Calculated properties

Q: What does r²SCAN+rVV10 give for trigonal Au$_6$Cs$_3$S$_5$Tl (space group P31m, no. 157)?
A: The modulus of rigidity (G) is 6.5 GPa, the modulus of elasticity is 17.3 GPa, the negative ratio of transverse to axial strain is 0.32, the crystallographic density D$_x$ is 6.88 g/cm^3, the K is 14.2 GPa and the universal anisotropy index A^U is 3.6.

Q: What does r²SCAN give for orthorhombic AcCsF$_6$Zn (space group Imma, no. 74)?
A: The E_above_hull is 87 meV atom⁻¹, the energy of cohesion is 4.72 eV per atom, the crystallographic density D$_x$ is 5.43 g/cm^3 and the formation energy per atom including spin-orbit coupling is -3.497 eV per atom.

Task: estimate the r²SCAN result for tetragonal Co$_2$La$_5$Sb (space group I4/mcm, no. 140).
Answer: magnitude of C$_Q$(Sb) 13.0 MHz and max. NQR freq. (Sb) 3.47 MHz

Q: What does r²SCAN give for orthorhombic Pd$_6$PtZn$_5$ (space group Immm, no. 71)?
A: The bare intraband plasma frequency ħω_p is 5.30 eV, the lowest principal unscreened plasma frequency is 4.59 eV, the localized surface plasmon resonance quality factor −ε$_1$/ε$_2$ at 633 nm is 0.36, the solar absorptance α$_s$ (opaque) is 36 %, the visible transmittance T$_{vis}$ at a film thickness of 10 nm is 26 % and the energy width ΔE of the hyperbolic window is 0.00 eV.